compound & space group & system & experiment & theory & remark & result \\
\hline
BaZn2P2 & Fmmm & - & - & HSEsol & - & computed band gap 0.00 eV \\
ScNb2Mn3 & P4/mmm & - & - & r²SCAN+SOC & - & computed band gap 0.00 eV \\
CuAlTe2 & Pm & at 0.5 GPa & - & HSE06+D3 & doubtful; without LO-TO splitting & top optical phonon 358 cm-1 \\
InB4NAs4 & R3m & - & - & MACE-MPA-0 (machine-learned potential) & - & lowest optical phonon at the zone centre (negative if imaginary) 43.71 cm⁻¹ \\
LuScS2F2 & Imma & - & - & PBE0+SOC & - & bulk modulus 122 GPa \\
NaRhS2 & P-3m1 & - & - & r²SCAN+D3(BJ)-ATM & - & energy of formation -1.02 eV/atom \\
ordered Zn0.75Cd0.25S0.25Se0.5Te0.25 & P1 & - & - & PBEsol & - & density 5.383 g/cm³; mean distance to the nearest neighbour 2.427 Å; lattice constant a 5.789 Å; lattice constant b 5.794 Å; lattice constant c 7.039 Å; mean distance from Zn to its 4 nearest neighbours 2.466 Å \\
TlSe-type In0.5Ga0.5Te & I4/mcm & -1% biaxial strain in the (110) plane & - & PET-MAD-S 1.6 (machine-learned potential) & without LO-TO splitting & top optical phonon 231 cm-1 \\
Cs2SrPbCl6 & Fm-3m & - & - & PBEsol & - & energy of formation -1.93 eV/atom \\
Na4SiCN4 & C2/m & - & - & PBEsol+D3(BJ) & - & computed band gap 1.02 eV \\
wurtzite AlP & P63mc & at 1.5 GPa & AlP (F-43m) at ambient pressure: smallest direct gap 3.56 eV (300 K) & PBEsol & - & computed smallest direct gap 2.368 eV \\
ordered Hf2.5Zr0.5C & C2/m & - & - & optB88-vdW & doubtful: it includes the strain energy of another functional's geometry & energy of mixing from Zr3C and Hf3C in the Immm structure 4.396 meV/atom \\